Ca2O2Cl3 (C2/m)
functional: PBEsol
Debye temperature from elastic constants: 235.4 K

BaMg2As2 (Fddd)
functional: r2SCAN
Debye temperature from elastic constants: 258.6 K

barium copper silicide (BaCu2Si) (R-3m)
functional: PBEsol
Debye temperature from elastic constants: 274.7 K

lanthanum platinum arsenide (LaPtAs) (P-6m2)
functional: PBEsol
Debye temperature from elastic constants: 244.6 K

B2CS (I-42d)
functional: LDA
Debye temperature from elastic constants: 1347 K

K2MgGeTe4 (I-42m)
functional: PBEsol
Debye temperature from elastic constants: 161.9 K

zirconium titanium nitride (ZrTi3N2) (Imma)
functional: PBEsol
Debye temperature from elastic constants: 636.2 K

Ni2CuAl3 (Cmmm)
functional: PBEsol
Debye temperature from elastic constants: 496.4 K

NaSbTe2 (R3m)
functional: PBEsol
Debye temperature from elastic constants: 171.7 K

Al3As2Sb (Pmn21)
functional: PET-MAD-S 1.6 (machine-learned potential)
Debye temperature from elastic constants: 341.1 K

VCrTi2Ta2C6 (C2)
functional: PET-OMat-S (machine-learned potential)
Debye temperature from elastic constants: 685.5 K

In6AsP3Sb2 (P1)
functional: PBEsol
Debye temperature from elastic constants: 242.4 K

CoWMo6 intermetallic (C2/m)
functional: PET-OMat-S (machine-learned potential)
remark: not the ground state
Debye temperature from elastic constants: 405.1 K

ScPt2Ga (I-4m2)
functional: PBEsol
Debye temperature from elastic constants: 237.7 K

ZrInAl2 (I-4m2)
functional: PBEsol
Debye temperature from elastic constants: 448.7 K

ScSeO3Cl (P21/m)
functional: PBEsol
Debye temperature from elastic constants: 361.2 K